{"compound": "ZrTiNSe", "space_group": "R3m, rhombohedral", "method": "hybrid DFT (HSE06)", "remark": "doubtful: it includes the strain energy of another functional's geometry", "enthalpy of formation [eV atom⁻¹]": -1.48}
{"compound": "SnSi5N8", "space_group": "Pm, monoclinic", "method": "DFT (PBEsol)", "enthalpy of formation [eV atom⁻¹]": -0.89}
{"compound": "Zn2MoWS8", "space_group": "P2, monoclinic", "method": "r²SCAN+rVV10+SOC", "enthalpy of formation [eV atom⁻¹]": -0.54}
{"compound": "TaNbGe3As", "space_group": "Cm, monoclinic", "method": "DFT (PBEsol)", "enthalpy of formation [eV atom⁻¹]": -0.17}